Computed values

PBEsol gives orthorhombic TiTaNbMo6(010) surface in No. 42 (13.3-Å-thick slab) a theoretical band gap E_g of 0.0 eV. HSE06 gives tetragonal sodium zinc arsenate(100) surface in No. 82 (10.2-Å-thick slab) a theoretical band gap E_g of 4.4 eV.